Within HSE06, the point defect Cd_Cu in 3R-LaCuO2 (12.5% Cd) is found to have a calculated largest gap near E_F of 2.123 eV, a calculated occupied-unoccupied gap of 0.763 eV, a total magnetic moment per cell of 1 Bohr magnetons and a largest atomic spin magnetic moment of 0.151 Bohr magnetons.

Ba substituting for Cs in CsRbZn2P2 (space group P-3m1) (1 in 4) was studied in PET-OMat-S (machine-learned potential), where its substitutional energy equals -0.3 eV.

berndtite (SnS2) (space group #164) was studied in r²SCAN+rVV10, where its directionally averaged hole effective mass (harmonic mean) equals 1.123 m_e.

Within rev-vdW-DF2, As substituting for S (site 1 of 4) in W3SnS4Se4 (space group Pm) (1 in 8) is found to have a density of electronic states g(E) within roughly 0.4 eV on either side of the Fermi level of 0.355 states/eV per atom.

Within HSE06, the point defect Fe_Cr (site 2 of 4) in Ta-Cr-Ga compound Ta3Cr8Ga (space group #156) (1 in 24) (remark: doubtful: it includes the strain energy of another functional's geometry) is found to have a substitutional energy of 0.2 eV.

Li6Be3Si2Ge (space group #44) was studied in optB88-vdW, where its incompressibility equals 62 GPa.

the rubidium manganese mercury chloride Rb2MnHgCl6 (space group #148) was studied in HSE06 (remark: not the ground state), where its magnetization M equals 0.5 μB/atom.

Within HSE06, the (110) surface of Ba2Ta2O7 (space group C2/m) (6.2 Å film) is found to have an ionization potential of 7.0 eV.

Within mBEEF, the point defect Cd_Ag in Ca-Pt-Ag compound CaPt4Ag (space group #216) (1 in 8) (remark: doubtful: it includes the strain energy of another functional's geometry) is found to have a substitutional energy of -0.5 eV.

the Ru-Co-Ni-Al compound RuCo2Ni2Al5 (space group #38) was studied in SOGGA, where its density of electronic states g(E) within roughly 0.4 eV on either side of the Fermi level equals 0.480 states/eV per atom, its near-E_F spin polarization equals 1.33 % and its largest atomic spin magnetic moment equals 0.243 Bohr magnetons.

Se substituting for As (site 2 of 3) in Ga4Al2PAs5 (space group R3) (1 in 20) was studied in SevenNet-l3i5 (machine-learned potential), where its substitutional energy equals -0.5 eV.

Within PBEsol, the Mg-Sc-Ni compound Mg4Sc5Ni (space group #123) is found to have a density of electronic states g(E) within roughly 0.2 eV on either side of the Fermi level of 1.018 states/eV per atom, a G_VRH of 26.60 GPa, an E_Hill of 68.91 GPa, a second-order elastic constant C11 of 101.5 GPa, a second-order elastic constant C12 of 25.93 GPa and a second-order elastic constant C13 of 49.75 GPa.

Within LDA, the (010) surface plane of indium gallium antimonide In2GaSb3 (space group #44) (20.3 Å film) is found to have an ionization potential of 4.5 eV.

Within r2SCAN, the point defect Mn_i^0 in manganese gallium germanide MnGaGe (space group #139) (30-atom cell, from the pure elements) is found to have an energy of formation of 0.4 eV.

Within rVV10, the (10-10) surface plane of Zr-Co-Zn compound ZrCoZn (space group #189) (11.7 Å film) is found to have a vacuum work function of 4.0 eV.

Within r2SCAN, the Pd-Pt-Co-Al compound Pd4Pt2CoAl2 (space group #8) is found to have a magnetization M of 0.3 μB/atom.

Mo2WZrS6Te2 (space group #8) was studied in r²SCAN+D3(BJ), where its density of electronic states g(E) within roughly 0.4 eV on either side of the Fermi level equals 0.409 states/eV per atom and its mixing energy relative to W3ZrS6Te2 and Mo3ZrS6Te2 in the Imm2 structure equals 5.462 meV per atom.

Rh substituting for Ti in anatase TiO2 (space group I41/amd) (1 in 10) was studied in r2SCAN, where its total magnetic moment per cell equals 1 Bohr magnetons.

Within PET-OMat-S (machine-learned potential), the point defect Y_La^0 in LaYAsSb (space group #160) (28-atom cell, from the pure elements) is found to have an energy of formation of 0.2 eV.

The (010) surface of Hf6In5Sb (space group Cmmm) (19.8 Å film) was studied in AM05, where its density of electronic states g(E) within roughly 0.2 eV on either side of the Fermi level equals 0.659 states/eV per atom.

Within PET-OMat-S (machine-learned potential), the barium ruthenium iridium germanide BaRuIrGe2 (space group #119) is found to have a lowest Γ-point phonon frequency excluding acoustic modes (imaginary reported as negative) of 87.87 cm⁻¹.

Within PBEsol, the (10-10) surface plane of Ti-Ta-Zn compound Ti2TaZn6 (space group #191) (6.3 Å film) is found to have a surface energy γ of 1.8 J/m^2.

The (010) surface plane of barium copper oxide Ba2Cu3O5 (space group #71) (3.9 Å film) was studied in HISS, where its density of electronic states g(E) within roughly 0.2 eV on either side of the Fermi level equals 0.161 states/eV per atom.

The (010) surface plane of Rh-Ni-Al compound Rh6NiAl5 (space group #65) (18.8 Å film) was studied in LDA (remark: doubtful: it includes the strain energy of another functional's geometry), where its surface energy γ equals 2.5 J/m^2.